{"compound": "Ag6Al", "space_group": "R-3", "method": "DFT (r2SCAN)", "a-axis lattice constant [Å]": 7.631, "length of lattice vector c [Å]": 7.058, "density ρ [g/cm^3]": 9.436, "average nearest-neighbor distance ⟨dNN⟩ [Å]": 2.822, "shortest interatomic contact [Å]": 2.817}